Computed values

LaLuO₂Cl₂ in Imma, orthorhombic; SevenNet-l3i5 (machine-learned potential); formation energy from the elements: -3.12 eV atom⁻¹
Ni4BiAs3P4 in P1; r2SCAN (remark: doubtful: it includes the strain energy of another functional's geometry); formation energy from the elements: -0.22 eV atom⁻¹
TiSi₃C₄ in P3m1, trigonal; PET-OMAD-S (machine-learned potential); formation energy from the elements: -0.16 eV atom⁻¹
zinc phosphide (Zn₃P₂) in Ia3̄, cubic; PET-OMAD-S (machine-learned potential); formation energy from the elements: -0.15 eV atom⁻¹; vs lab value: Zn3P2 (P42/nmc): formation enthalpy = -159 kJ/mol (298 K, relative to white phosphorus)
Hf₂TiCN₂ in I4/mmm, tetragonal; LDA (remark: doubtful: it includes the strain energy of another functional's geometry); formation energy from the elements: -1.76 eV atom⁻¹
MgZnCd₄O₆ in C2, monoclinic; PBE; formation energy from the elements: -1.26 eV atom⁻¹
Ge₅C₃ in P4̄3m, cubic; PBEsol; formation energy from the elements: 0.60 eV atom⁻¹
GeAsSe in Pnna, orthorhombic; SevenNet-0+D3(BJ) (machine-learned potential) (remark: doubtful: it relaxed to a cell whose proportions differ from the given one's by over 8%); formation energy from the elements: -0.17 eV atom⁻¹
La₈O₄Se₃S₅ in P1, triclinic; MACE-MPA-0 (machine-learned potential); formation energy from the elements: -2.70 eV atom⁻¹
Hg₂TeO₄ in P2/c, monoclinic; PBEsol (remark: doubtful: it includes the strain energy of another functional's geometry); formation energy from the elements: -0.40 eV atom⁻¹
Na₃Li₃Cl₄Br₂ in C2/m, monoclinic; r2SCAN+D3(BJ) (remark: doubtful: it includes the strain energy of another functional's geometry); formation energy from the elements: -2.06 eV atom⁻¹
Mg₂GeZnO₄ in P2/m, monoclinic; revTPSS (remark: doubtful: it includes the strain energy of another functional's geometry); formation energy from the elements: -1.83 eV atom⁻¹
NiAl₅ in Cmmm, orthorhombic; revPBE (remark: doubtful: it includes the strain energy of another functional's geometry); formation energy from the elements: -0.16 eV atom⁻¹
In₂Al₃Sb₅ in Imm2, orthorhombic; LAK (remark: doubtful: it includes the strain energy of another functional's geometry); formation energy from the elements: -0.26 eV atom⁻¹
RuMoIr₂Si₈ in P2/m, monoclinic; PBEsol; formation energy from the elements: -0.33 eV atom⁻¹
HfZrS4 in C2/m, sheet, 1 layer; PBE+D3(BJ); formation energy from the elements: -1.58 eV atom⁻¹